With r2SCAN, we obtain for NiAgIr6 (space group No. 123) (lattice fixed to that of PtAgIr6) a mean nearest-neighbor separation of 2.699 angstrom and an average Ni-site bond length (12 nearest neighbors) of 2.705 angstrom.
Calculations on Sc3TiN4 (space group No. 13) (lattice fixed to that of Sc3CrN4) with r2SCAN yield a mean nearest-neighbor separation of 2.172 angstrom and an average Ti-site bond length (6 nearest neighbors) of 2.154 angstrom.
Calculations on ScPd5Ge2 (space group No. 71) (lattice fixed to that of YPd5Ge2) with PBEsol yield a mean nearest-neighbor separation of 2.485 angstrom and an average Sc-site bond length (20 nearest neighbors) of 3.387 angstrom.
With HSE06, we obtain for Si3C4 (space group C2/m) (+1.5% shear strain between [100] and [010]) a mean nearest-neighbor separation of 1.701 angstrom, a shortest C–neighbor distance in the first coordination shell of 1.562 angstrom and a longest C bond length in the first coordination shell of 1.921 angstrom.
Calculations on Ag2InF5 (space group No. 63) (+1% biaxial (010) strain at constant perpendicular cell length) with r2SCAN yield a mean nearest-neighbor separation of 2.140 angstrom, a shortest F–neighbor distance in the first coordination shell of 2.046 angstrom and a longest F bond length in the first coordination shell of 2.430 angstrom.
With r2SCAN, we obtain for VRuGa (space group P63/mmc) (on the lattice of VNiGa) a mean nearest-neighbor separation of 2.436 angstrom and an average Ru-site bond length (11 nearest neighbors) of 2.585 angstrom.
With PBEsol, we obtain for a sheet of SnInBiTe4 (+3% uniaxial strain along a shortest lattice vector, other dimensions held) a mean nearest-neighbor separation of 2.955 angstrom, a thickness between the outermost atoms of 10.70 angstrom, a shortest Bi–neighbor distance in the first coordination shell of 2.993 angstrom and a longest Bi bond length in the first coordination shell of 3.263 angstrom.
Calculations on Sb3Ga3N5As (space group No. 156) (+1% biaxial (0001) strain at constant perpendicular cell length) with r2SCAN+D3(BJ) yield a mean nearest-neighbor separation of 2.055 angstrom, a shortest Sb–neighbor distance in the first coordination shell of 2.144 angstrom and a longest Sb bond length in the first coordination shell of 2.251 angstrom.